HfVGaC (space group P-6m2) by DFT (PBE) -> crystallographic density D_x 9.12 g/cm3, formation energy ΔE_cp relative to the most competing phases 87 meV/atom, cohesive energy of the solid 6.12 eV/atom, Fermi-level density of states 0.65 per eV per atom
LiSrTl (space group P63/mmc) by DFT (PBEsol) -> crystallographic density D_x 5.82 g/cm3, Fermi-level density of states 0.93 per eV per atom
ReSc₂C₂N (space group P6₃/mmc) by r2SCAN meta-GGA -> majority-minus-minority spin polarisation of the current 0.0 %, lowest Drude plasma frequency in any crystal direction 0.45 eV, maximum plasma frequency over all directions 2.14 eV, resistivity–mean free path product 86.9 10⁻¹⁶ Ω m², (ρλ)_min (best transport axis) 59.1 10⁻¹⁶ Ω m², Fermi speed 5.37 10⁵ m/s
NaNbO2 (space group P63/mmc) by a calculation of effective masses (r2SCAN on HSE06's structure, without spin-orbit coupling) -> minimum directional electron effective mass 1.09 m0, heaviest principal electron mass 1.64 m0, m*_DOS,e 4.19 m0, energy separation to the next conduction band at the CBM 0.37 eV, smallest vertical gap to the next band up among states near the conduction band edge 0.09 eV, mean hole effective mass m_h* 0.72 m0
Zr2Cd (space group I4/mmm) by DFT (PBEsol) -> magnetization M 0.00 μB/atom
GaZn₂Rh₅B₂ (space group P4/mbm) by a learned potential, quasi-harmonic to first order, on a structure that the potential relaxed and DFT didn't -> α_c (300 K, MLIP) 7.6 10⁻⁶/K
SnCsBr₂Cl (space group Pmc2₁) by r2SCAN+rVV10 -> conduction-band effective mass 0.21 m0
OsLaN (space group P4₂/mmc) by r2SCAN meta-GGA (remark: the magnetic order is undecided) -> maximum local moment m_max 0.12 μB, saturation magnetic polarisation J_s 0.03 T, unsigned degree of spin polarisation at E_F 18 %, min(E_non-FM) − E_FM 3 meV per magnetic atom
CdK₂Ge₂F₁₂ (space group I4̄) by r2SCAN meta-GGA -> magnetization M 0.00 μB/atom
Pt₃PdLi₄H₄ (space group P4/mmm) by vdW-DF-cx -> magnetization M 0.00 μB/atom
defect chalcopyrite CdAl2S4 (space group I-4) by a calculation of effective masses (r2SCAN on HSE06's structure, without spin-orbit coupling) -> m_h* along the lightest direction 2.83 m0, maximum eigenvalue of the hole effective-mass tensor 3.03 m0, splitting between the top two valence bands at the VBM 0.34 eV, smallest r²SCAN direct gap between the first and second conduction bands near the band edge 0.56 eV, closest approach in energy of the top valence band to the next lower band around the VBM 0.05 eV, energy separation between the CBM and the opposite-spin conduction band edge 0.00 eV
Au₄La (space group I4/mmm) by r2SCAN+rVV10 -> crystallographic density D_x 14.43 g/cm3, Fermi-level density of states 0.30 per eV per atom